Calculated properties

ωB97M-V//r2SCAN+rVV10 run on fluorinated w-ZnO(10-10) (11.9 F/nm²), reaction Zn(HCOO)2* → Zn vacancy + Zn(HCOO)2(g) at a top Zn atom (originally bonded to 4 F and 1 O), 1.34 nm² surface cell (remark: not checked against measurements; the surface is metastable, as it has a lower form) finished: desorption energy (E_des) of the etch product = 3.01 eV
rev-vdW-DF2//r2SCAN+rVV10 run on HfF4(100), reaction Hf(acnac)2* + 2 F* → Hf vacancy + HfF2(acnac)2(g) (acnac = 4-iminopent-2-en-2-olate) at a top Hf atom (originally bonded to 6 F), 1.52 nm² cell (remark: not checked against measurements; a state may be metastable) finished: desorption energy (E_des) of the etch product = 2.95 eV
r2SCAN+rVV10 run on fluorinated α-Al2O3(0001), θ(F) = 10.2 nm⁻², reaction Al(CH3)2* + F* → Al vacancy + AlF(CH3)2(g) at a top Al atom (originally bonded to 3 F and 3 O), restructured surface, 1.37 nm² supercell (remark: not checked against measurements; a state may be metastable; the starting site has a lower form; the surface has many rebuilt forms, and lower ones may exist) finished: desorption energy (E_des) of the etch product = 3.35 eV
ωB97M-V//r2SCAN+rVV10 run on F-terminated m-HfO2(-111) (18.3 F nm⁻²), reaction HfBr2* + 2 F* → Hf vacancy + HfF2Br2(g) at a top Hf atom (originally bonded to already come out onto the surface, 6.3 Å from its site, and has 6 F), restructured surface, 1.31 nm² supercell (remark: not checked against measurements; the surface has many rebuilt forms, and lower ones may exist; the surface is metastable, as it has a lower form) finished: desorption energy (E_des) of the etch product = 3.10 eV
RPBE//r2SCAN+rVV10 run on β-ZrF4(-111), reaction ZrCl2* + 2 F* → Zr vacancy + ZrF2Cl2(g) at a top Zr atom (originally bonded to 6 F), 1.80 nm² cell (remark: not checked against measurements) finished: desorption energy (E_des) of the etch product = -0.09 eV
rev-vdW-DF2//r2SCAN+rVV10 run on amorphous HfO2 (6.7 F nm⁻²), reaction HfI2* + 2 F* → Hf vacancy + HfF2I2(g) at a top Hf atom (originally bonded to 5 F and 1 O), 1.19 nm² surface cell (remark: not checked against measurements; a state may be metastable; one patch of a glass that a learned potential made; the surface is metastable, as it has a lower form) finished: desorption energy (E_des) of the etch product = 3.34 eV
rev-vdW-DF2//r2SCAN+rVV10 run on fluorinated anatase TiO2(101), with 10.3 F per nm², reaction Ti(CH3)2* + 2 F* → Ti vacancy + TiF2(CH3)2(g) at a top Ti atom (originally bonded to 4 O and 2 F), 1.16 nm² cell (remark: not checked against measurements; a state may be metastable) finished: desorption energy (E_des) of the etch product = 2.72 eV
r2SCAN+rVV10 run on fluorinated β-Ga2O3(010) with 11.6 F/nm², reaction GaCl2* + F* → Ga vacancy + GaFCl2(g) at a top Ga atom (originally bonded to 3 F and 2 O), 1.37 nm² surface cell (remark: not checked against measurements; a state may be metastable; the surface is metastable, as it has a lower form) finished: desorption energy (E_des) of the etch product = 4.56 eV
r2SCAN+rVV10 run on YF3(010) slab, reaction Y(CH3)2* + F* → Y vacancy + YF(CH3)2(g) at a top Y atom (originally bonded to 8 F), 1.66 nm² surface cell (remark: not checked against measurements) finished: desorption energy (E_des) of the etch product = 6.07 eV
HSE06-D3(BJ)//r2SCAN+rVV10 run on α-AlF3(01-12) with one added AlF3 unit, reaction Al(CO)* + 3 F* → AlF3(CO)(g) at the added Al atom (originally bonded to 5 F), 1.92 nm² cell (remark: not checked against measurements; a state may be metastable) finished: desorption energy (E_des) of the etch product = 2.43 eV
HSE06-D3(BJ)//r2SCAN+rVV10 run on bare (111) facet of bixbyite-structured In2O3, reaction InCl3(N2H4)* + 3 H* (on O) → In vacancy holding 3 H + InCl3(N2H4)(g) at a top In atom (originally bonded to 5 O), 1.78 nm² surface cell (remark: not checked against measurements; a state may be metastable; the last uptake includes an O atom's return to its site) finished: desorption energy (E_des) of the etch product = 3.16 eV
HSE06-D3(BJ)//r2SCAN+rVV10 run on ZrF4(100) in the β phase, reaction Zr(OCH3)3* + F* → Zr vacancy + ZrF(OCH3)3(g) at a top Zr atom (originally bonded to 6 F), 1.54 nm² surface cell (remark: not checked against measurements; a state may be metastable) finished: desorption energy (E_des) of the etch product = 3.66 eV
RPBE//r2SCAN+rVV10 run on MnCl2(10-14) slab, reaction Mn(PMe3)* + 2 Cl* → Mn vacancy + MnCl2(PMe3)(g) at a top Mn atom (originally bonded to 5 Cl), 1.58 nm² surface cell (remark: not checked against measurements) finished: desorption energy (E_des) of the etch product = 0.77 eV
rev-vdW-DF2//r2SCAN+rVV10 run on ZnF2(110), reaction Zn(Me2amd)2* → Zn vacancy + Zn(Me2amd)2(g) (Me2amd = N,N'-dimethylacetamidinate) at a top Zn atom (originally bonded to 5 F), 1.65 nm² cell (remark: not checked against measurements; a state may be metastable) finished: desorption energy (E_des) of the etch product = 3.23 eV
r2SCAN+rVV10 run on fluorinated (110)-oriented rutile SnO2 with a surface fluorine concentration of 9.3 atoms nm⁻², reaction Sn(acac)2* + 2 F* → Sn vacancy + SnF2(acac)2(g) at a top Sn atom (originally bonded to 5 O and 1 F), 1.29 nm² surface cell (remark: not checked against measurements; a state may be metastable; sensitive to the slab's thickness) finished: desorption energy (E_des) of the etch product = 3.89 eV
RPBE//r2SCAN+rVV10 run on fivefold-coordinated site on GaF3(01-12), reaction Ga(Me2amd)2* + F* → Ga vacancy + GaF(Me2amd)2(g) (Me2amd = N,N'-dimethylacetamidinate) at a top Ga atom (originally bonded to 5 F), 2.01 nm² surface cell (remark: not checked against measurements; a state may be metastable) finished: desorption energy (E_des) of the etch product = 0.66 eV
rev-vdW-DF2//r2SCAN+rVV10 run on InF3(01-12), reaction In(HCOO)* + 2 F* → In vacancy + InF2(HCOO)(g) at a top In atom (originally bonded to 6 F), 1.17 nm² cell (remark: not checked against measurements) finished: desorption energy (E_des) of the etch product = 4.33 eV